DFT results

tetragonal magnesium boron nitride (P4/mmm, No. 123), electrons by r²SCAN with spin–orbit coupling (remark: The undoped crystal's own electrons and holes change the coefficient by 10 μV/K or more up to 10¹⁸ per cm³ at 600 K and up to 10¹⁹ at 900 K, and the second set's often at heavier doping and lower temperature too. Those values hang on the gap, and on giving electrons and holes the same relaxation time. r2SCAN usually makes a gap too narrow. HSE06 gives these bands a gap of 1.26 eV) => thermopower S with 1e+18 carriers/cm³ at 900 K -160 uV/K, thermopower S with 1e+19 carriers/cm³ at 900 K -272 uV/K, thermopower S with 1e+20 carriers/cm³ at 900 K -134 uV/K
Ag5AuF4 (Cm) by r2SCAN => powder d_eff 7.10 pm/V, largest second-harmonic generation d coefficient for all-parallel polarisations 12.9 pm/V, Miller's ratio 0.059 pm/V
cubic scandium dodecaboride (Fm-3m, No. 225) by r2SCAN (remark: has imaginary modes) => upper limit of the phonon spectrum 1107 cm^-1
monoclinic Ca3Ga2P4 (C2/c, No. 15) by r²SCAN with spin–orbit coupling => intrinsic thermopower along the most conductive direction at 900 K 540 uV/K, Seebeck coeff. (intrinsic, 2nd most conductive direction, 900 K) 86 uV/K, Seebeck coefficient S of the undoped material at 900 K along the principal axis of lowest conductivity 280 uV/K